DFT results

CoNi$_2$Pd(11$\bar{2}$0) (#156), thickness t = 7.7 Å / HSE (remark: doubtful: the run may have ended in a false, metastable or unconverged electronic or spin state) / N(E) within ~0.2 eV of E$_F$ 0.203 states/eV per atom / spin polarization ratio near the Fermi energy 13.66 % / highest spin moment of any atom 2.326 μB